First-principles data

ZnCdTe$_2$ (space group Pmm2, No. 25), (001)-plane biaxial strain: +2% / DFT-HSE06 / volume per atom 32.6 Å^3/atom
AlLiCs$_2$Cl$_6$ (space group Fm$\bar{3}$m, No. 225), (111)-plane biaxial strain: +2.25% / vdW-DF-cx / volume per atom 25.4 Å^3/atom
AlGa$_3$SbAs$_3$ (space group Pmm2, No. 25) / DFT-r2SCAN / volume per atom 24.3 Å^3/atom
Y4Cu3AgSn2 (space group Cm) / GAM (remark: doubtful: it relaxed to a cell whose proportions differ from the given one's by over 8%) / volume per atom 22.6 Å^3/atom